F⁻-assisted hydrolysis of the Si–O bond in Si(OH)2F-OSi(OH)3 (SiO2 cluster model) in aqueous solution, 3 further explicit waters, etchant at 1 mol/L, associative path
functional: LC-ωPBE-D3(BJ)/SMD//B3LYP-D4
remark: this method missed its lab check
Gibbs free energy of activation ΔG‡ at 25 °C for the greatest climb from the reactants or any previously reached minimum: 59.5 kJ mol⁻¹
log10 k (Eyring, per bond, k in s⁻¹, 25 °C, 1 M etchant): 2.4